Simulation summary

| crystal | symmetry | system | method | remark | result |
|---|---|---|---|---|---|
| cerium-doped Pca2_1 HfO$_{2}$ (6.25% of cation sites) with the dopants filling neighbouring cation planes perpendicular to the polar c axis successively | - | Hf$_{30}$Ce$_{2}$O$_{64}$ cell at zero stress, coherent polarization reversal along the Pbcm pathway, O ions moving across the cation planes | r2SCAN+rVV10 | not checked against measurements | switching barrier E$_{b}$ 161.7 meV per formula unit; energy offset of the reversed-polarization state from the starting state, without dopant migration 0.0 meV per formula unit; P$_{s}$ along c (ΔP/2) 69.2 μC/cm2 |
| a-In-Zn-O (cation ratio In:Zn = 1:1) | - | O atom (neighbours In at 2.06 Å (which has 5 O), In at 2.14 Å (5 O), In at 2.19 Å (6 O); 3.16 Å from the defect) at an O vacancy (charge 0; the missing O was bonded to 3 In and 1 Zn; nearest metals In at 2.0 Å, In at 2.4 Å, Zn at 2.6 Å, In at 2.8 Å and Zn at 3.4 Å), smeared by 1 eV, energy axis anchored to the peak position measured for ZnO | r2SCAN with a full core hole | not checked against measurements; a learned potential made the glass | O K-edge XANES peak height (absolute cross section, peak 1 of 2) 0.91 Mb; cross section at the 2nd of 2 maxima in the O K-edge NEXAFS 0.78 Mb |
| CoI2 adsorbed on Al/Co-terminated CoAl(110) | - | - | rev-vdW-DF2 | - | smallest bond length between Co of the adsorbate and Al of the surface 2.32 Å; nearest-neighbor distance from adsorbate Co to surface Co 2.62 Å; smallest bond length between I of the adsorbate and Co of the surface 2.66 Å; smallest bond length between I of the adsorbate and Al of the surface 3.12 Å; Co–I bond distance in the adsorbate 2.53 Å |
| α-cristobalite SiO2(101) with 4.9 single silanols per nm² | - | band of the rock of CH3 bonded to C (the lower in wavenumber of 2 such; 2 modes per cell) at the reacting site after the step O-H* + Hf(MeCp)2Me(OMe) → O-Hf(MeCp)2(OMe)* + CH4, 1.6 nm² cell | r2SCAN+rVV10 | not checked against measurements; the product may have lower forms | per-cell infrared absorption intensity for light polarized normal to the surface 0.2 km/mol |
| pair of neutral Tc and I atoms in vacuum | - | lowest state found, referenced to the free atoms | scalar-relativistic Hartree-Fock | not checked against measurements | interatomic potential at 2.4 Å -1.590 eV |
| aqueous cleavage of the Si-N bond of Si(NH2)-NH at a corner of the cage Si4(NH)6, whose other corners bear H (a cluster model of silicon nitride) by water | - | microsolvated by 3 additional waters, in pure water, associative channel | PBE0-D3(BJ)/SMD//B3LYP-D4 | this method missed its lab check; ωB97M-V's Si-N barriers are far below those from measured etch rates | Δ‡G at 25 °C (greatest increase from the reactants or any preceding local minimum) 76.5 kJ mol⁻¹; decadic logarithm of the Eyring–Polanyi rate per bond in s⁻¹ at 25 °C in neat water -0.6 |
| a-In-Ga-O (cation ratio In:Ga = 1:5) | - | O atom (bonded to 3 Ga; 3.96 Å from the defect) at interstitial H (charge -1; as a hydroxyl; nearest metals Ga at 2.5 Å, In at 2.6 Å, Ga at 2.7 Å, Ga at 3.0 Å and Ga at 3.1 Å) | HSE06 on r2SCAN geometries | such values missed their lab check; a learned potential made the glass; metals trap two of the electrons, and in HSE06 such forms are almost never as stable as charge +1 | ¹⁷O QCC (C_Q) 6.93 MHz |
| HF-induced splitting of SiF$_{3}$-OSi(OSiH$_{3}$)$_{3}$ (SiO$_{2}$ model cluster) at its Si–O bond with H$_{3}$O⁺ as co-reactant under aqueous conditions | - | 3 extra explicit H2O, [preassociated etchant] = 1 M, associative mechanism | r2SCAN-D4/SMD//B3LYP-D4 | this method missed its lab check | Gibbs energy change ΔG for forming the prereaction complex from the separated reactants at 25 °C 33.0 kJ mol⁻¹; ΔG‡(TS1) vs. separated reactants (Si–F formation + H transfer, 25 °C) 43.4 kJ mol⁻¹; free-energy difference at 25 °C (first intermediate, an adduct, minus separated reactants) 28.9 kJ mol⁻¹; G$_{rel}$(TS2) at 25 °C (Si–O bond making, isolated reactants = 0) 41.7 kJ mol⁻¹; Gibbs free energy of the second intermediate (adduct) relative to the separated reactants at 25 °C 34.5 kJ mol⁻¹; G$_{rel}$ of the 3rd intermediate (adduct, T = 25 °C, zero at isolated reactants) 26.7 kJ mol⁻¹ |
| the reaction SiClI2* → SiClI* + I* on Ni/Si-terminated NiSi(111) | - | - | RPBE//rev-vdW-DF2 | - | forward activation barrier from the adsorbed reactant 0.11 eV |
| the gas-phase dissociative electron attachment e⁻ + Sb(vinyl)3 → Sb(vinyl)2 + C2H3⁻ | - | - | B2GP-PLYP-D3(BJ)//ωB97X-D3(BJ) | not checked against measurements | minimum energy thermochemically required for the reaction at 0 K 2.13 eV |
| wurtzite AlN with 8.33% Dy on the cation sublattice | - | cell and ions relaxed to zero stress, single Al$_{44}$Dy$_{4}$N$_{48}$ SQS cell | PBEsol | the same calculation in r2SCAN+rVV10 missed its lab check | optical dielectric constant normal to the c-axis 4.87; ion-clamped dielectric constant parallel to c 5.08 |
| pristine copper (111) substrate | - | Mg atom (bonded to 4 C, and to 4 Cu of the surface) of intact adsorbed MgCp2, areal coverage of 1.14 per square nanometer | PBEsol ΔSCF on r2SCAN+rVV10 geometries | not checked against measurements; partly dissociated, with a bond stretched by over 18%; at best metastable, as a reacted form is lower | core-level Mg 2p3/2 binding-energy shift (relative to Mg bonded to 10 C in gaseous MgCp2, after adding the adsorbate-free surface's work function) -1.69 eV |
| the reaction Al(C2H5)Cl* → Al(C2H5)* + Cl* on Al-terminated Al3Ta(110) | - | - | optB88-vdW//rev-vdW-DF2 | this method puts whole depositions too far uphill | energy change of the surface reaction, each species adsorbed on its own 0.47 eV |
| TiTaN$_{2}$ | I4$_{1}$/amd, #141 | vacancy-mediated Ni diffusion, ordered compound, not a random alloy, X_N–V_N pair (X = migrating atom) | r²SCAN | this method missed its lab check; diffusion in real samples may be far faster | activation energy for diffusion including the vacancy formation energy relative to N$_{2}$ 4.39 eV |
| the gas-phase ion-pair formation e⁻ + CrS2 → CrS⁺ + S⁻ + e⁻ | - | - | CCSD(T)//ωB97X-D3(BJ) | not checked against measurements; some of this molecule's thresholds have a large triples correction | minimum energy thermochemically required for the reaction at 0 K 8.94 eV |
| low-density non-crystalline InGaZnO$_{4}$ (mass density 5.53 g/cm³) | - | Zn atom (bonded to 3 O at 1.88 to 2.00 Å), melt-quench model no. 5, without defects | LAK on r2SCAN geometries | such values missed their lab check; a learned potential made the glass | ⁶⁷Zn NMR quadrupolar coupling parameter C_Q 48.9 MHz |
| 4H-silicon carbide | P6$_{3}$mc, #186 | H interstitial, 4H polytype, charge 0, spin 1/2, about C3v symmetry, nucleus: H with 3 Si at 1.94 Å and 3 C at 2.09 to 2.10 Å, part of the defect and with the most spin | r2SCAN on HSE06 geometries | this charge is never the stable one | isotropic ¹H HFCC a$_{iso}$ 1058 MHz; ¹H anisotropic hyperfine constant b (A∥ = a + 2b) 0.15 MHz; local spin population from Voronoi analysis 0.466 electrons |
| reaction CH$_{2}$(SiH$_{3}$)$_{2}$(g) + e⁻ → SiH$_{3}$CHSiH$_{3}$⁻(g) + H(g) | - | parent molecule: 1,3-disilapropane | r2SCAN-D4//ωB97X-D3(BJ) | not checked against measurements | minimum energy thermochemically required for the reaction at 0 K 2.29 eV |
| reactant complex of the gas-phase reaction HfCpCl3 + SiH3NHSiH3 → Hf(N(SiH3)2)CpCl2 + HCl | - | singlet; second reactant: a molecular model of an imide bridge; surface modeled: silicon nitride | ωB97X-D3(BJ) | - | entropy change from the isolated reactants at 298 K and 1 bar -214.0 J/(mol K); q$_{Hirshfeld}$ (first reactant fragment) -0.05 e |
| monoclinic hafnia | - | Al-on-Hf substitution paired with the O vacancy, ground-state configuration in each charge state | r²SCAN | not checked against measurements | charge-state -1 relaxation volume, Fermi level pinned to the valence band edge -4.0 Å^3; relaxation volume ΔV$_{rel}$ of the -1 charge state, Fermi energy at the conduction band edge -4.9 Å^3; ∂E^f/∂ε$_{biax}$, (001) plane, tensile ε > 0, q = -1, E$_{F}$ = VBM 125 meV/%; ∂E$_{form}$/∂ε for [100] uniaxial loading with free lateral relaxation, tensile strain positive, charge -1, Fermi energy at the VBM -20 meV/% |
| an O vacancy near the interface of HfO2 on GaN(0001) | - | 2.5 Å into the amorphous HfO2 from interface 1, the Ga face, (0001), of GaN against HfO2, at a site bonded to 3 Hf | HSE06 | one site in one model; one charge is only metastable; the defect moves or rebonds away from this site; a lower structure may be missing; this method missed its lab check; includes rebonding | offset ΔQ of the potential energy minima in the configuration coordinate diagram, +2/0 14.2 amu^½ Å |
| β-silicon nitride | P6$_{3}$/m, #176 | Hf-on-Si substitution | DD-RSH-CAM | spin-orbit coupling matters here, and is left out; less sure for a partly filled d or f shell; the carriers may be the host's own; a charge may not be stable | (-4/-2) charge transition level above the VBM 6.30 eV; (-4/-2) charge transition level below the CBM 0.58 eV |
| bare W(110) | - | tetrakis(dimethylamido)molybdenum adsorbed on a full inhibitor layer of butanethiol (bound by BuSH → C4H9* + S* + ½ H2; 2.7 per nm²), 1.48 nm² cell | transition-state theory on rev-vdW-DF2//r2SCAN+rVV10 | not checked against measurements; with estimated vibrations | molecular desorption activation energy from the local Arrhenius slope at 250 °C 0.77 eV; log10 of the molecular desorption rate constant in s⁻¹ at 150 °C 9.4; log10 of the molecular desorption rate constant in s⁻¹ at 250 °C 11.2; log10 of the molecular desorption rate constant in s⁻¹ at 350 °C 12.4 |
| splitting of Si(OH)$_{3}$-OH at its Si-O bond by HF$_{2}$⁻ dissolved in water | - | no further explicit waters, etchant at 1 mol/L, associative path | ωB97M-V/SMD//B3LYP-D4 | this method missed its lab check; with so few waters the separated reactants lie too high, so the etchant seems too reactive | Δ‡G at 25 °C (greatest increase from the reactants or any preceding local minimum) 35.0 kJ mol⁻¹; log10 k (Eyring, per bond, k in s⁻¹, 25 °C, 1 M etchant) 6.7; base-10 logarithm of the second-order rate constant per bond in L/(mol·s) from the Eyring equation at 25 °C and infinite dilution 7.9 |